crystal; symmetry; case; theory; remark; result
oxygen vacancy with an added fluorine atom near the interface of SiO₂ deposited on GaN(11̄00); -; d_int = 0.7 Å (in a-SiO₂, from interface #1); r2SCAN; "one site in one model; not checked against measurements"; "passivation reaction energy (negative if exothermic) exchanging atoms with F2 molecules (Fermi level at mid-gap of GaN) -4.92 eV; passivation reaction energy (negative if exothermic) from HF, releasing 1/2 H2 (Fermi level at mid-gap of GaN) -2.10 eV"
reaction Al(CH3)* + H* → Al* + CH4* on Al/Cu-terminated θ-CuAl2(101); -; -; r2SCAN+rVV10//rev-vdW-DF2; this method puts whole depositions too far uphill; reaction energy (each species adsorbed separately) 0.11 eV
splitting of the Zr–N bond of Zr(OH)₃-NH₂ (a molecular model of the oxidised surface of zirconium nitride) on reaction with HCl in water; -; 3 extra explicit H2O, [preassociated etchant] = 1 M, via initial coordination of the entering group to the metal; ωB97M-V/SMD//B3LYP-D4; "this method missed its lab check; includes the metal's uptake of water; the metal may hold too few waters"; electronic energy of the second transition state relative to the separated reactants (Zr-O forms and Zr-N breaks) -149.7 kJ/mol
InP; F4̄3m, cubic; ordered alloy formed by replacing 1 out of every 8 In atoms with C, cell formula In₇CP₈, SG R3m, charge 0, tensile axis [111], other σ_ij = 0; r2SCAN; the cell distorts with no load, and only one orientation of that was followed; "transverse strain (along [1-10], at 15% tensile strain) -2.0 %; transverse strain (along [1-10], at 16.7% tensile strain) -1.9 %; transverse strain (along [1-10], at 17.5% tensile strain) -1.8 %; transverse strain (along [1-10], at 18.1% tensile strain) -1.8 %"